Q: What does MACE-MPA-0 (machine-learned potential) give for Hf₄Fe₃Pt (P4/mmm, no. 123)?
A: The bulk modulus B_0 is 134 GPa.

Q: What does DFT (LDA) give for hawleyite (CdS)?
A: The bulk modulus B_0 is 69 GPa.
As measured, CdS (P63mc) has a bulk modulus of 62 GPa.

Task: estimate the DFT-r2SCAN result for FrKNaBi (P-3m1, no. 164) (on the lattice of FrKNaSb).
Answer: bulk modulus B_0 13 GPa

Q: What does DFT-PBEsol give for Au8Mg3 (C2/m)?
A: The bulk modulus B_0 is 132 GPa.

Task: estimate the PET-MAD-S 1.6 (machine-learned potential) result for La₄WAs₂Te (P2/m, no. 10).
Answer: bulk modulus B_0 53 GPa

Q: What does DFT-r2SCAN give for Ti5Ru3 (P4/mmm)?
A: The bulk modulus B_0 is 188 GPa.

Q: What does PET-OMat-S (machine-learned potential) give for MgRh₂Zn₃Si₂ (P3m1, no. 156)?
A: The bulk modulus B_0 is 116 GPa.

Task: estimate the DFT-HSE06 result for CaSnTe₂ (P4/mmm, no. 123).
Answer: bulk modulus B_0 42 GPa